Calculated properties

We ran transition-state theory on optB88-vdW//r²SCAN+rVV10 on the reaction O-H* + HfCp(NMe2)3 → O-Hf(C5H5)(NMe2)2* + HNMe2 (HfCp(NMe2)3 = (cyclopentadienyl)tris(dimethylamido)hafnium) on amorphous MoO3 with an OH density of 4.1 nm⁻², as a model of native Mo oxide (1.46 nm² cell, gas at 10 Pa) (remark: r2SCAN+rVV10 missed its lab check on sticking probabilities; an electron probably moves on adsorption; an upper limit; its electronic state is in doubt; no saddle was found; one patch of a glass that a learned potential made) and found that its log10 of the net rate per site in s⁻¹ at 150 °C, ignoring competing reactions is 4.1, its log10 of the net rate per site in s⁻¹ at 250 °C, ignoring competing reactions is 4.1, its log10 of the net rate per site in s⁻¹ at 350 °C, ignoring competing reactions is 4.0 and its log10 of the net rate per site in s⁻¹ at 450 °C, ignoring competing reactions is 4.0. When an isolated neutral Mo–Hf atom pair (lowest electronic state found, relative to the separate atoms) is calculated with scalar-relativistic r²SCAN (remark: not checked against measurements), the interaction potential at an internuclear distance of 0.8 Å is 592.2 eV, the interaction potential at an internuclear distance of 0.9 Å is 349.9 eV and the interaction potential at an internuclear distance of 1 Å is 208.3 eV. We ran r²SCAN with half a core hole on an O atom (neighbours Zn at 2.09 Å (which has 3 O), In at 2.10 Å (6 O), In at 2.25 Å (5 O), In at 2.33 Å (6 O); 2.57 Å from the defect) at an O vacancy (charge 0; the missing O was bonded to 1 In, 1 Ga and 2 Zn; nearest metals Zn at 1.5 Å, Ga at 2.0 Å, Zn at 2.3 Å, In at 2.9 Å and Ga at 3.3 Å) in amorphous InGaZnO4 (1 eV broadening, energy scale calibrated to ZnO's measured peak) (remark: such values missed their lab check; a learned potential made the glass) and found that its O K-edge XANES onset energy at σ = 0.25 Mb is 531.18 eV, its E_centroid (O K-edge XAS, 528–548 eV) is 538.06 eV, its oxygen K-edge absorption peak energy (1st of 3 peaks) is 532.9 eV, its energy position of oxygen K-edge XANES peak 2 of 3 is 535.2 eV and its position of the 3rd of 3 oxygen K-edge X-ray absorption peaks is 539.3 eV. When the reaction CH3CHC* → CH2CHC* + H* on Ru/Si-terminated CsCl-type RuSi(110) is calculated with optB88-vdW//rev-vdW-DF2 (remark: the same calculation in rev-vdW-DF2 missed its lab check), the E_TS − E_IS, with the adsorbed reactant as initial state is 1.46 eV. When gaseous CBr2I (name: dibromoiodomethyl radical) is calculated with binary-encounter-Bethe (BEB) theory on Hartree-Fock orbitals with an ωB97M-V threshold (remark: not checked against measurements), the k_iz (Maxwellian, T_e = 2 eV) is 6.4e-16 m³/s, the k_iz (Maxwellian, T_e = 3 eV) is 4.5e-15 m³/s, the k_iz (Maxwellian, T_e = 5 eV) is 2.6e-14 m³/s and the k_iz (Maxwellian, T_e = 10 eV) is 1.2e-13 m³/s. We ran r²SCAN+rVV10 on an N atom (in N2; bonded to N) of reacted N2O (split into N2 (on Ru) and O (on Ru)) on Ru(0001)-(2×2) with 0.25 ML of O in hcp sites (coverage 0.99 per nm²) (remark: other products may be lower) and found that its N-N bond distance is 1.11 angstrom and its vertical offset Δz from the highest non-H atom of the pre-adsorption surface is 1.9 angstrom. We ran B2GP-PLYP-D3(BJ)//ωB97X-D3(BJ) on the gas-phase dissociative electron attachment e⁻ + TaO(OMe)2 → TaO(OMe)⁻ + OCH3 (remark: not checked against measurements) and found that its thermodynamic threshold energy at 0 K is 4.08 eV. When the gas-phase dissociative electron attachment e⁻ + 1,3,5-C6H3F3 → C6H3F2 (SMILES Fc1c[c]cc(F)c1) + F⁻ (parent molecule: 1,3,5-trifluorobenzene) is calculated with PBE0-D3(BJ)//ωB97X-D3(BJ) (remark: not checked against measurements), the thermodynamic threshold energy at 0 K is 2.12 eV. When one Zn atom on free-standing pristine monolayer 1H-MoTe2 is calculated with r²SCAN+rVV10 (remark: not checked against measurements), the energy barrier for passing through the monolayer from the landing site is 1.83 eV. When Si-Ge bond oxidation in an aqueous medium with ClO⁻ as the oxidant (SiGe represented by a Si(GeH3)(OH)2-GeH3 cluster) (3 further explicit waters, etchant at 1 mol/L, multistep oxidation) is calculated with r²SCAN-D4/SMD//B3LYP-D4 (remark: this method missed its lab check; the change with temperature is unreliable; ωB97M-V's barriers for Ge and SiGe are far above those from measured etch rates), the decadic logarithm of the Eyring–Polanyi rate per bond in s⁻¹ at 80 °C with etchant at 1 mol dm⁻³ is 5.6. When a Ga atom (neighbours O at 1.83, 1.89 and 1.95 Å; nearest metal Ga at 2.91 Å; 1.92 Å from the defect) with the most spin in its sphere at an O vacancy holding one H (charge 0; as H on metal; the missing O was bonded to 2 Ga; nearest metals Ga at 1.6 Å, Ga at 1.9 Å, Ga at 2.6 Å, In at 3.2 Å and Ga at 3.5 Å) in a-In-Ga-O (cation ratio In:Ga = 1:2) is calculated with LAK on r²SCAN geometries (remark: not checked against measurements; a learned potential made the glass; it may ionize in a larger cell; the isotropic part lacks core polarization; this form is never the stable one in HSE06), the ⁶⁹Ga isotropic hyperfine coupling constant is 3934 MHz, the ⁶⁹Ga principal HFCC (smallest in magnitude) is 3844 MHz, the ⁶⁹Ga hyperfine tensor eigenvalue of second-largest magnitude is 3845 MHz and the principal value of A(⁶⁹Ga) with the largest magnitude is 4112 MHz. When the reaction Nb-O + H2O → Nb-OH + H-O of one molecule with one Nb-O bond in a-Nb2O5 (at one 2.05 Å bond picked as typical, with the attacked Nb bonded to 7 O, and the leaving O to 2 Nb at an angle of 110° to the bond) is calculated with r²SCAN+rVV10 (remark: barely checked against measurements; a learned potential made the glass; other bonds change too; probably about 0.2 eV too low, to judge by coupled cluster on molecules; the search is unsure in glasses with a metal; includes the molecule's move from another atom, where it may react more easily; the attacked bond doesn't fully break), the activation energy relative to the molecule's lowest-energy state next to the bond is 1.54 eV. We ran r²SCAN on a P_i center in β-N4Si3 (in the lowest form on its migration path) (remark: a rival form or path lies close; not checked against measurements) and found that its minimum eigenvalue of the elastic dipole tensor P(q = +1), electron chemical potential at the VBM (positive for a defect that expands the host) is 3.1 eV, its intermediate principal double-force moment of the defect (elastic dipole, positive = expansive), charge +1, Fermi level at the top of the valence band is 4.6 eV and its maximum principal elastic dipole, charge +1, E_F − E_VBM = 0 (positive for expansion) is 15.2 eV. We ran ωB97X-D3(BJ) on the reactant complex of the gas-phase ligand exchange AlCl3 + Al(C2H5)3 → Al(C2H5)Cl2 + Al(C2H5)2Cl (singlet) and found that its d(Al–Cl) for the bond broken by the reaction is 2.15 angstrom, its Mayer bond order of the Al–Cl bond broken in the reaction is 0.98, its d(Al–C) for the bond broken by the reaction is 1.99 angstrom, its Mayer bond order of the Al–C bond broken in the reaction is 0.91, its r(Al–C) for the bond made in the reaction is 2.91 angstrom and its Al–C Mayer BO (bond made in the reaction) is 0.06. We ran r²SCAN on O at the Rh(111)/3C-SiC(111) coincidence interface with Si-terminated SiC (most stable site, one solute atom per 0.75 nm², matched at 4:3 surface cells, rotated by 30°, SiC strained by 0.7% and 0.7%) (remark: an idealized interface, with no sites tried inside the SiC) and found that its smallest O-Si spacing around the O solute is 1.66 angstrom, its smallest O-Rh spacing around the O solute is 2.04 angstrom, its Bader charge of the oxygen solute is -1.31 e, its local magnetic moment of the O solute from Hirshfeld analysis is 0.00 μB and its Voronoi cell volume of the O solute is 13.7 Å3. We ran ωB97X-D3(BJ) on an intermediate in the gas-phase ligand-exchange reaction TaI5 + Al(CH3)3 → Ta(CH3)I4 + Al(CH3)2I (singlet, with both the old and the new bonds) and found that its r(Al–I) for the bond made in the reaction is 2.59 angstrom and its Al–I Mayer BO (bond made in the reaction) is 0.55.